Calculated properties

According to PBEsol, Sc2ZrTe4 (space group Cmmm) has a cell volume per atom of 27 Å^3/atom.

According to LDA, TiTaGe (space group No. 59) (remark: doubtful: it includes the strain energy of another functional's geometry) has a formation enthalpy of -0.5 eV/atom.

According to HSE06, Ga2AlB3N2P4 (space group No. 8) has a theoretical lowest direct band-gap energy E_dir of 1.034 eV.

At the optB86b-vdW level, Sn3Pt2S8Se2 (space group No. 156) (remark: doubtful: the gap is so narrow that the bands may be inverted) shows a direction-averaged hole mass mh (harmonic mean) of 1.517 m0.

According to HSE06, Ca5VO6 (space group No. 12) (ε_[010] = -1%, uniaxial) (remark: not the ground state) has a cell volume per atom of 13 Å^3/atom.

According to r2SCAN+SOC, NbAg4 (space group No. 87) has a formation enthalpy of 0.3 eV/atom.

At the PBEsol+SOC level, In2GaAlP4 (space group P3m1) shows a theoretical energy gap of 0.7 eV. Measurements on Al0.25Ga0.25In0.5P (alloy, F-43m) find a band gap of 2.25 eV (disordered alloy, at direct-indirect crossover composition).

According to PET-OMat-S (machine-learned potential), Mg2GaSi (space group No. 38) has a Hill shear modulus of 26.69 GPa, a Young's modulus (Voigt–Reuss–Hill average) of 69.03 GPa, a Poisson's ratio (Voigt–Reuss–Hill average) of 0.293, a longitudinal sound velocity vl (polycrystalline) of 5.411 km/s, a polycrystalline shear wave velocity of 2.927 km/s and a Debye temperature (elastic) of 361.3 K.

According to PET-OMat-S (machine-learned potential), RbKCa2Sb2 (space group No. 99) (remark: without LO-TO splitting) has an ω_max(Γ) of 191 cm⁻¹.

At the r2SCAN level, LaAgO3 (space group Ama2) shows a maximum phonon frequency at Γ (simulation cell) of 617.0 cm⁻¹.

At the PET-OMAD-S (machine-learned potential) level, La2Br4ICl (space group No. 38) (under an applied pressure of 2 GPa) (remark: doubtful: it relaxed to a cell whose proportions differ from the given one's by over 8%) shows a cell volume per atom of 30 Å^3/atom.

At the HSE06 level, HfTi3Ru2Pt2Sb4 (space group No. 5) shows a cell volume per atom of 20 Å^3/atom.

At the PBEsol level, RuCo3 (space group R-3m) shows an electronic density of states near the Fermi level (within about 0.2 eV) of 1.351 states/eV per atom, an average band velocity magnitude at EF of 3.022 10⁵ m/s, a DOS spin polarization near EF of -34.06 % and a maximum local spin moment of 1.674 μB.

According to vdW-DF-cx, Pb3SnS4 (space group R-3m) has a cell volume per atom of 25 Å^3/atom.

At the PET-OMat-S (machine-learned potential) level, Ga3AlPSb3 (space group No. 8) (remark: without LO-TO splitting) shows an ω_max(Γ) of 373 cm⁻¹.

According to BEEF-vdW, SrMg3S4 (space group Cmmm) has a lowest Γ-point phonon frequency excluding acoustic modes (imaginary reported as negative) of 79.38 cm⁻¹.

According to LDA, Sc2ZrIn (space group No. 123) (+1% (001) biaxial strain) has an electronic density of states near the Fermi level (within about 0.2 eV) of 0.989 states/eV per atom, an average band velocity magnitude at EF of 2.814 10⁵ m/s, a ΔE vs. the undeformed cell of 0.562 meV atom⁻¹ and a direction-averaged in-plane stress σip (positive for tension) of 0.628 GPa.

At the PET-OMat-S+D3(BJ) (machine-learned potential) level, NaLiCdSnS3Se (space group P1) shows a bulk elastic modulus of 37 GPa.

According to PET-OMat-S (machine-learned potential), BaPt2As (space group No. 122) (ε_[110] = -1%, uniaxial) (remark: without LO-TO splitting) has an ω_max(Γ) of 305 cm⁻¹.

At the PBEsol level, RbNa2AgO2 (space group Pnnm) shows a static relative permittivity of 10.

At the PBEsol level, Li4CaP2 (space group No. 166) shows a static relative permittivity of 17.

According to r2SCAN, Hg4Cu4As3P (space group No. 107) has a cell volume per atom of 18 Å^3/atom.

At the r2SCAN+D3(BJ) level, Zr3N2 (space group No. 167) shows an electronic density of states near the Fermi level (within about 0.2 eV) of 0.415 states/eV per atom.

At the r2SCAN level, Zn3STe2 (space group No. 186) (remark: without LO-TO splitting) shows an ω_max(Γ) of 323 cm⁻¹.